Calculated properties

Q: What does r2SCAN give for Zr<sub>2</sub>Ti<sub>2</sub>Cr<sub>3</sub>N<sub>7</sub> in R3m?
A: The density of states within about 0.4 eV of the Fermi energy is 0.259 states/eV per atom, the spin polarisation in the vicinity of the Fermi level is -23.71 % and the max. atomic spin moment m<sub>s</sub> is 2.501 μB.

Task: estimate the r2SCAN+D3(BJ)-ATM result for a neutral missing zinc atom (site 2 of 5) in MgZn<sub>5</sub>S<sub>5</sub>Te in P3m1 (48 atoms/cell) (remark: doubtful).
Answer: M<sub>tot</sub> per cell 0.222 μB and max. atomic spin moment m<sub>s</sub> 0.095 μB

Task: estimate the HSE06 result for a neutral missing selenium atom (site 2 of 4) in WMo<sub>3</sub>Se<sub>8</sub> in Imm2 (24-atom cell, chemical potentials of the pure elements) (remark: doubtful: it includes the strain energy of another functional's geometry).
Answer: formation energy E<sub>f</sub> 3.16 eV

Task: estimate the WC result for the (100) surface plane of TlIn<sub>4</sub>I<sub>5</sub> in Immm (9.6-Å-thick slab).
Answer: VBM depth below vacuum 4.86 eV